When SrFeSi2O6 (space group C222_1, no. 20) is calculated with r2SCAN+U, the calculated band gap is 3.43 eV. When Lu3Co13B2 (space group Cmmm) is calculated with r²SCAN, the calculated band gap is 0.00 eV. We ran HSE on K4MnGa3O8(OH)4 (space group P1) and found that its calculated band gap is 2.16 eV. When FeHf2ZrN5 (space group C2/m) is calculated with r²SCAN, the calculated band gap is 0.34 eV. We ran G0W0 with spin-orbit coupling on BaHfSe3 (space group Pnma) and found that its calculated band gap is 1.37 eV. We ran r²SCAN on Ca2Pd2O5 (space group P2_1/m, no. 11) and found that its calculated band gap is 0.54 eV. When Li2Fe2Os2O9 (space group P-3c1) is calculated with HSE, the calculated band gap is 2.35 eV. When CuC8 (space group Pmmm, no. 47) is calculated with r2SCAN+rVV10, the calculated band gap is 0.00 eV.